{"formula": "Cu9Cd2Ge", "sg": "P4/mmm", "xc": "r2SCAN", "average DOS within approximately ±0.4 eV of the Fermi level [states/eV per atom]": 0.257}
{"formula": "Cu3S2Se", "sg": "P-4m2, tetragonal", "xc": "r2SCAN", "reflectance at 589 nm [%]": 84.76, "refractive index at 589 nm": 0.214, "k at 589 nm": 2.035, "refractive index at 193 nm": 2.371, "k at 193 nm": 1.944}
{"formula": "Hf6PdSn", "sg": "P3, trigonal", "case": "on the lattice of Ti6PdSn", "xc": "HSEsol", "average DOS within approximately ±0.4 eV of the Fermi level [states/eV per atom]": 0.556}
{"formula": "PuOs2Si2", "sg": "I4/mmm, tetragonal", "xc": "PBEsol", "average DOS within approximately ±0.2 eV of the Fermi level [states/eV per atom]": 2.060, "spin polarization near the Fermi level [%]": 72.21, "largest atomic spin magnetic moment [μB]": 4.783}
{"formula": "Gd3S2F4", "sg": "I4/mmm, tetragonal", "case": "+1.5% uniaxial strain along [001]", "xc": "HSE06", "calculated energy band gap [eV]": 0.00}
{"formula": "Re5Ni", "sg": "P4/mmm, tetragonal", "xc": "r2SCAN", "average DOS within approximately ±0.2 eV of the Fermi level [states/eV per atom]": 0.962}
{"formula": "Cu4MgCd3Bi4", "sg": "P-43m, cubic", "xc": "PET-OMAD-S (machine-learned potential)", "longitudinal sound velocity vl (polycrystalline) [km s⁻¹]": 3.205, "isotropic aggregate VS [km s⁻¹]": 1.584, "Debye temperature derived from elastic moduli [K]": 189.5}
{"formula": "La3Ru2NiSn3", "sg": "P-62m, hexagonal", "xc": "PBEsol", "remark": "doubtful: the cell is unstable against strain in DFT", "VRH shear modulus G [GPa]": 16.71, "Young's modulus E in the Hill approximation [GPa]": 47.52, "stiffness matrix element C11 [GPa]": 118.1, "stiffness matrix element C12 [GPa]": 114.2, "stiffness matrix element C13 [GPa]": 74.43, "stiffness matrix element C33 [GPa]": 155.9}
{"formula": "Mg2Hg3Te5", "sg": "I-4m2, tetragonal", "xc": "r2SCAN", "CBM effective mass [m₀]": 0.07}
{"formula": "BeCN2", "sg": "I-42d, tetragonal", "xc": "r2SCAN", "B0 [GPa]": 112}
{"formula": "Sc2BiS", "sg": "R-3m", "xc": "r2SCAN+SOC", "average DOS within approximately ±0.2 eV of the Fermi level [states/eV per atom]": 0.518}
{"formula": "Cd2Zn3Se3Te2", "sg": "Cm, monoclinic", "xc": "PET-OMAD-S+D3(BJ) (machine-learned potential)", "VRH shear modulus G [GPa]": 20.07, "Young's modulus E in the Hill approximation [GPa]": 53.87, "Poisson's ratio (Voigt–Reuss–Hill average)": 0.342, "longitudinal sound velocity vl (polycrystalline) [km s⁻¹]": 3.772, "isotropic aggregate VS [km s⁻¹]": 1.849, "Debye temperature derived from elastic moduli [K]": 209.2}